First-principles data

Y₈Ni (P6̄2m), neutral yttrium vacancy (13-fold site), 27-atom cell, Ni-rich; MACE-MPA-0 (machine-learned potential); formation energy 1.46 eV
Sc₆Ru₅Co (Immm), neutral scandium vacancy (next to 2 Co and 6 Ru), 24-atom cell, from the pure elements; r²SCAN; formation energy 5.03 eV
YZnIn6 (P4/mmm), neutral Zn-on-Y antisite, 32-atom cell, from the pure elements; DFT-LDA (remark: doubtful: it includes the strain energy of another functional's geometry); formation energy 2.54 eV
Ta₃Ir₅ (Cmmm), neutral antisite iridium on the tantalum sublattice (next to 10 Ir and 2 Ta), 32-atom cell, Ir-rich; HSE (remark: doubtful: it includes the strain energy of another functional's geometry); formation energy -0.79 eV